Within HSE06 hybrid DFT, a defect pair of Hf-site La and Hf-site La (La_Hf–La_Hf) in o-HfO2 (Pca21) is found to have a complex binding energy (La_Hf (q = 0) + La_Hf (q = 0) → (La_Hf-La_Hf) (q = 0), positive if bound) of 0.43 eV and a complex binding energy (La_Hf (q = -1) + La_Hf (q = -1) → (La_Hf-La_Hf) (q = -2), positive if bound) of -0.11 eV.

A defect pair of Zr-site Ca and a missing O atom (Ca_Zr–v_O) in monoclinic ZrO2 (P21/c) was studied in PBE0, where its complex binding energy (Ca_Zr (q = -2) + v_O (q = +2) → (Ca_Zr-v_O) (q = 0), positive if bound) equals 1.46 eV, its complex binding energy (Ca_Zr (q = -2) + v_O (q = +1) → (Ca_Zr-v_O) (q = -1), positive if bound) equals 0.88 eV and its complex binding energy (Ca_Zr (q = -2) + v_O (q = 0) → (Ca_Zr-v_O) (q = -2), positive if bound) equals 0.06 eV.

Within HSE06 hybrid DFT, Zr on Si's site next to a vacancy of O in α-quartz SiO2 (P3221) (remark: Zr_Si–v_O(+2) may not be converged) is found to have a complex binding energy (Zr_Si (q = 0) + v_O (q = +2) → (Zr_Si-v_O) (q = +2), positive if bound) of 1.74 eV.

A defect pair of N-site C and a missing Ga atom (C_N–v_Ga) in wurtzite GaN (P63mc) was studied in HSE06 hybrid DFT (remark: C_N–v_Ga(+4) can rearrange into a lower defect; C_N–v_Ga can rearrange into a lower defect; the host may rearrange around C_N(+3)), where its complex binding energy (p-type limit, EF = Ev, positive if bound) equals 6.10 eV.

Within PBE0, Mg on Al's site next to a vacancy of Al in alpha-Al2O3 (R-3c) (remark: Mg_Al–v_Al(+2) can rearrange into a lower defect; the host may rearrange around Mg_Al–v_Al(+2); Mg_Al–v_Al can rearrange into a lower defect; v_Al(+2) can rearrange into a lower defect; the host may rearrange around v_Al(+2); v_Al can rearrange into a lower defect) is found to have a complex binding energy (Mg_Al (q = 0) + v_Al (q = +2) → (Mg_Al-v_Al) (q = +2), positive if bound) of 0.85 eV.

A defect pair of a missing In atom and H at an interstitial site (v_In–H_i) in InGaZnO4 (P2/m) (an ordered alloy) was studied in PBE0 (remark: the host may rearrange around v_In–H_i(+1); the host may rearrange around v_In(0)), where its complex binding energy (v_In (q = 0) + H_i (q = +1) → (v_In-H_i) (q = +1), positive if bound) equals 1.64 eV.

A defect pair of Ge on a lattice site and Li at an interstitial site (Ge_Si–Li_i) in diamond cubic Si (Fd-3m) was studied in r2SCAN meta-GGA, where its complex binding energy (Ge_Si (q = 0) + Li_i (q = +1) → (Ge_Si-Li_i) (q = +1), positive if bound) equals 0.02 eV.

A defect pair of Si-site B and H at an interstitial site (B_Si–H_i) in 4H-SiC (P63mc) was studied in HSE06 hybrid DFT, where its complex binding energy (B_Si (q = -1) + H_i (q = +1) → (B_Si-H_i) (q = 0), positive if bound) equals 2.30 eV and its complex binding energy (B_Si (q = -1) + H_i (q = 0) → (B_Si-H_i) (q = -1), positive if bound) equals 1.52 eV.

Within HSE06 hybrid DFT, a defect pair of Al-site Hf and Al-site Hf (Hf_Al–Hf_Al) in 2H-AlN is found to have a complex binding energy (Hf_Al (q = +1) + Hf_Al (q = +1) → (Hf_Al-Hf_Al) (q = +2), positive if bound) of -0.56 eV, a complex binding energy (Hf_Al (q = 0) + Hf_Al (q = +1) → (Hf_Al-Hf_Al) (q = +1), positive if bound) of 0.78 eV, a complex binding energy (Hf_Al (q = 0) + Hf_Al (q = 0) → (Hf_Al-Hf_Al) (q = 0), positive if bound) of 1.31 eV, a complex binding energy (Hf_Al (q = -1) + Hf_Al (q = 0) → (Hf_Al-Hf_Al) (q = -1), positive if bound) of 1.72 eV and a complex binding energy (Hf_Al (q = -1) + Hf_Al (q = -1) → (Hf_Al-Hf_Al) (q = -2), positive if bound) of 1.63 eV.

A defect pair of O-site F and Ga-site Zn (F_O–Zn_Ga) in beta-Ga2O3 (C2/m) was studied in PBE0, where its complex binding energy (F_O (q = +1) + Zn_Ga (q = 0) → (F_O-Zn_Ga) (q = +1), positive if bound) equals 0.43 eV and its complex binding energy (F_O (q = +1) + Zn_Ga (q = -1) → (F_O-Zn_Ga) (q = 0), positive if bound) equals 0.87 eV.

Al on La's site next to a vacancy of La in hexagonal La2O3 (P-3m1) was studied in PBE0 (remark: the host may rearrange around Al_La–v_La(0); Al_La–v_La can rearrange into a lower defect; the host may rearrange around v_La(0)), where its complex binding energy (Al_La (q = 0) + v_La (q = 0) → (Al_La-v_La) (q = 0), positive if bound) equals 0.50 eV.

La on Hf's site next to Sc on Hf's site in HfZrO4 (Pc) (an ordered alloy) was studied in PBE0 (remark: the host may rearrange around La_Hf–Sc_Hf(+2); the host may rearrange around La_Hf(+1); the host may rearrange around Sc_Hf(+1)), where its complex binding energy (La_Hf (q = +1) + Sc_Hf (q = +1) → (La_Hf-Sc_Hf) (q = +2), positive if bound) equals 0.95 eV.

Within HSE06 hybrid DFT, a defect pair of O-site F and Ti-site Nb (F_O–Nb_Ti) in anatase TiO2 (I41/amd) is found to have a complex binding energy (Fermi level at the host's own trapped hole's level, positive if bound) of -0.20 eV, a complex binding energy (EF = Ev + Eg/2, positive if bound) of -0.20 eV, a complex binding energy (n-type limit, EF = Ec, positive if bound) of -0.20 eV and a complex binding energy (neutral pair from neutral constituents, positive if bound) of -0.20 eV.